Calculated properties

compound, space group, method, remark, result
Ge2S3Sn4Te3, P3m1, mBEEF, doubtful: the gap is so narrow that the bands may be crossed or inverted, calculated smallest valence-to-conduction band gap at the same k-point 0.413 eV
Ti6Bi2O, C2/m, DFT (r2SCAN), -, "⟨d_NN⟩ (Bi site, 8-fold coordination) 2.882 angstrom"